Computed values

compound & symmetry & case & theory & remark & result \\
\hline
Ca2Au6Sb & - & (10-10) film, about 11 Å thick (on the ordered crystal's own axes), with Pt for the outermost Au & GGA-PBEsol & - & electron work function 4.04 eV \\
Pt4Cu5 & I4/mmm & (100) surface, 15.8 Å film & r²SCAN & - & average nearest-neighbor distance ⟨d$_{NN}$⟩ 2.546 Å; slab thickness d between the centres of the outermost atoms 14.47 Å; closest atom–atom distance 2.466 Å \\
Fe$_{14}$ZnGe & Cmmm & - & vdW-DF-C09 & - & DOS within ~0.4 eV of E$_F$ 0.898 states/eV per atom; spin polarization near the Fermi level -8.72 %; max. atomic spin moment m$_s$ 2.396 μB \\
Hf$_3$Nb$_3$TiC$_7$ & Cm & $\mathrm{Vac_{Hf}}^{×}$ center (site 3 of 3), 42 atoms per supercell, pure elements as reference & r2SCAN+SOC & doubtful: it includes the strain energy of another functional's geometry & formation energy E$_f$ 7.98 eV \\
ScInAlN3 & P3m1 & neutral N interstitial, 48-atom cell, from the pure elements & r²SCAN & - & formation energy E$_f$ 2.72 eV \\
BiSb$_3$P$_4$S$_4$ & P1 & - & N12-SX & doubtful: it includes the strain energy of another functional's geometry & ΔE$_{mix}$ vs. P1 SbPS and P1 BiPS -7.179 meV per atom \\
Ti$_5$NbRu$_6$ & Immm & (001) slab, 19.5 Å thin film & HSE06 & - & computed energy band gap 0.00 eV \\
ordered Mn$_8$Si$_{0.5}$Ge$_{0.5}$ & C2/m & - & optB88-vdW & - & DOS within ~0.4 eV of E$_F$ 1.271 states/eV per atom \\
WAlO$_4$ & Cmmm & - & r²SCAN & - & DOS within ~0.2 eV of E$_F$ 0.158 states/eV per atom \\
Sr6MgAg & I4/mmm & - & HSE06 & doubtful: it includes the strain energy of another functional's geometry & E$_f$ -0.04 eV/atom \\
Ca$_2$BiF & P2$_1$/c & (001) slab, 3.4 Å thin film & r²SCAN & - & EA 2.45 eV \\
Cu$_3$BiS$_4$ & Pmn2$_1$ & - & GGA-PBEsol & - & bulk modulus K 79 GPa \\